Q: What does HSE06 give for NbMo3Co4Si4 [No. 6]?
A: The formation energy per atom is -0.38 eV per atom.

Q: What does r²SCAN+D3(BJ) give for a two-dimensional crystal of Bi3Sb3S4Te5 [No. 1] (1 layer)?
A: The formation energy per atom is -0.19 eV per atom.

Task: estimate the r2SCAN result for Co3IrSb4P4 [No. 1].
Answer: formation energy per atom -0.40 eV per atom

Q: What does HSE06 give for CaNiCN [No. 129] (remark: doubtful: it includes the strain energy of another functional's geometry)?
A: The formation energy per atom is -0.44 eV per atom.

Task: estimate the HSE06 result for Mg5PdAg4 [No. 123] (remark: doubtful: it includes the strain energy of another functional's geometry).
Answer: formation energy per atom -0.36 eV per atom

Q: What does r2SCAN give for HfCrSi [No. 62]?
A: The formation energy per atom is -0.54 eV per atom.

Task: estimate the MACE-MPA-0 (machine-learned potential) result for Ni3Si4 [C2/m].
Answer: formation energy per atom -0.39 eV per atom

Task: estimate the MACE-MPA-0 (machine-learned potential) result for ordered Mg0.4Cd0.2Zn0.4S [No. 119].
Answer: formation energy per atom -1.01 eV per atom

Task: estimate the WC result for LiScPdGe [No. 216].
Answer: formation energy per atom -0.80 eV per atom

Task: estimate the vdW-DF3-opt1 result for BaCuAlSi2 [No. 119] (remark: doubtful: it includes the strain energy of another functional's geometry).
Answer: formation energy per atom -0.34 eV per atom

Measurements on In2Te (phase not stated) find a formation enthalpy of -19 kcal/mol (298 K).
Task: estimate the HSE06 result for In2Te [No. 164] (remark: doubtful: it includes the strain energy of another functional's geometry).
Answer: formation energy per atom -0.24 eV per atom

Q: What does LDA give for Mg2Au3Ag4 [No. 12]?
A: The formation energy per atom is -0.31 eV per atom.

Q: What does WC give for AuO [No. 14] (remark: doubtful: it includes the strain energy of another functional's geometry)?
A: The formation energy per atom is 0.00 eV per atom.

Task: estimate the optB88-vdW result for Ca2Pd6Sb3 [No. 189] (remark: doubtful: it includes the strain energy of another functional's geometry).
Answer: formation energy per atom -0.48 eV per atom

Task: estimate the PBEsol result for Cu4ScInAl2S4Se4 [C2].
Answer: formation energy per atom -0.73 eV per atom

Task: estimate the WC result for La2Ni3Pd3Au [Cm] (remark: doubtful: it includes the strain energy of another functional's geometry).
Answer: formation energy per atom -0.50 eV per atom